DFT results

rhombohedral CdZnSn2O6 in R3, #146 (ε = -1.5% along [11-20], all other strain components zero) was studied in r2SCAN, where its tension-positive uniaxial stress equals -4.496 GPa.
Within r2SCAN, orthorhombic NbVO5 in Pmn21, #31 (ε = -3% along [010], all other strain components zero) is found to have a tension-positive uniaxial stress of -6.152 GPa.
KSn3P3 in Pnma (-2.4% uniaxial strain along [010]) was studied in PBE, where its tension-positive uniaxial stress equals -1.604 GPa.
tetragonal Co3Pt2Pd in P4/mmm, #123 (ε_[110] = -1.6%, uniaxial) was studied in SevenNet-l3i5 (machine-learned potential), where its tension-positive uniaxial stress equals -1.801 GPa.
tetragonal ordered Ge0.5Si0.5O2 in I-4, #82 (ε_[001] = +2%, uniaxial) was studied in rigid-ion Morse (force field) (remark: doubtful), where its tension-positive uniaxial stress equals 1.307 GPa.
SrC2-II (ε_[001] = -2%, uniaxial) was studied in optB88-vdW, where its tension-positive uniaxial stress equals -0.505 GPa.